{"compound": "rhombohedral gallium aluminum nitride (Ga₅AlN₆)", "space_group": "R3, rhombohedral", "system": "biaxially strained by -2.4% in the (0001) plane, cell otherwise fixed", "method": "r²SCAN", "electron band mass [m_0]": 0.23}
{"compound": "trigonal ordered Si₀.₅Ge₀.₅", "space_group": "P3m1, trigonal", "system": "+1% isotropic strain within the (101̄0) plane", "method": "GGA-PBEsol", "remark": "doubtful: the gap is so narrow that the bands may be inverted", "electron band mass [m_0]": 0.28}
{"compound": "monoclinic ordered Sn₀.₂₅Si₀.₇₅O₂", "space_group": "C2, monoclinic", "method": "GGA-PBE", "electron band mass [m_0]": 0.80}
{"compound": "tetragonal rubidium yttrium cadmium nitride (RbYCdN₂)", "space_group": "P4̄m2, tetragonal", "method": "AM05", "remark": "doubtful: the gap is so narrow that the bands may be inverted", "electron band mass [m_0]": 0.23}